clean W(110) surface, surface W atom (bonded to 10 W, and to N of the adsorbate; 0.1 Å above the adsorbate-free surface's top heavy atom; one of 4 alike) beside the adsorbed product of the step Ta(NMe2)5 → Ta(NMe2)4* + NMe2*, surface coverage 0.88 nm⁻²
functional: r2SCAN+rVV10
remark: the product may have lower forms
shortest bond length W-W: 2.73 Å
longest bond length W-W: 3.24 Å
bond length W-N (to the adsorbate): 2.31 Å